Simulation summary

formula, symmetry, functional, V/N [Å³ per atom]
LiNdTi2O6, Pmc21, r²SCAN, 11.2
LiPr2Zn16, R3m, r²SCAN, 16.1
Mo3 O36 Ru1 Sc17, #1, r²SCAN, 11.3
Au1 Ga2 Tm1, #63, r²SCAN, 18.6